Simulation summary

| crystal | symmetry | theory | result | observed |
|---|---|---|---|---|
| NaCl-type AgI | - | r2SCAN meta-GGA | computed electronic band gap 1.2 eV | AgI (phase not stated): band gap 2.8 eV (298 K) |
| Ac4Rh3 | I-43d, cubic | PBEsol, at 300 K with vibrations | atomic volume at room temperature with phonon contributions (PBEsol) 27.81 Å^3/atom | - |
| Ca2Al3Si | R-3m | r2SCAN meta-GGA | solar absorptance of a flat surface 38 %; −ε1/ε2 at 555 nm 0.19; reflectance (555 nm) 57 %; daylight transmittance at a film thickness of 10 nm 21 %; ΔR between polarizations at 555 nm 6 points; middle principal plasma frequency normalised by the highest 1 | - |
| Li2SiS3 | Cmc2_1, orthorhombic | r2SCAN meta-GGA | crystal density 1.95 g/cm^3; formation energy ΔEcp relative to the most competing phases -10 meV/atom; cohesion energy 3.99 eV per atom | density 1.97 g/cm³ (equilibrium orthorhombic, calculated from lattice parameters) |
| CsTlCl2 | Pm, monoclinic | r2SCAN meta-GGA | net magnetization 0.0 μ_B/atom | - |
| Lu8Os3O12F24 | P-4m2, tetragonal | r2SCAN meta-GGA | formation energy from the elements -3.2 eV per atom | - |
| DyMg4CuAg4 | P4mm, tetragonal | r2SCAN meta-GGA | V/N 19 Å^3/atom | - |
| RhGa3 | P4_2/mnm, tetragonal | r2SCAN meta-GGA | computed electronic band gap 0.0 eV | - |
| Ba2HfO4 | I4/mmm, tetragonal | a calculation of effective masses (r2SCAN on HSE06's structure, without spin-orbit coupling) | direction-averaged hole mass 1.80 m_e; m*_DOS,e 0.56 m_e; minimum directional electron effective mass 0.49 m_e; maximum directional electron effective mass 0.78 m_e; vertical energy gap from the conduction band edge to the next band up 0.23 eV; density of states effective mass of holes mdh 4.96 m_e | - |
| Bi2SnO5 | Cmc2_1, orthorhombic | r2SCAN meta-GGA | formation energy from the elements -1.4 eV per atom | - |
| KVOF4 | Pna2_1, orthorhombic | r2SCAN meta-GGA | computed electronic band gap 3.9 eV | - |
| VO2(ClO2) | P1, triclinic | r2SCAN+rVV10 | V/N 13 Å^3/atom | - |